Within RPBE-D3//r2SCAN+rVV10, acetylacetone (enol) adsorbed on dried amorphous SiO2, with strained, exposed Si and 1.4 free OH per nm² (coverage 0.69 per nm², reacted: split into C5H7O2 (on Si) and H (on O), 1 O-H bond opened) (remark: the same calculation in r2SCAN+rVV10 missed its lab check; one small patch, and a learned potential made the glass; the surface is metastable, as it has a lower form; other products may be lower) is found to have a reactive adsorption energy from the gas (negative if exothermic) of -2.15 eV.

3-hexyne adsorbed on Si(100)-(2×1), with one OH and one H on each dimer, and every OH on the same side of the row (coverage 0.85 per nm², reacted: 2 of its C on 1 Si, inserted into a surface bond, and in the surface 1 Si-Si bond opened) was studied in HSE06-D3//r2SCAN+rVV10 (remark: not checked against measurements; other products may be lower), where its reactive adsorption energy from the gas (negative if exothermic) equals -1.94 eV.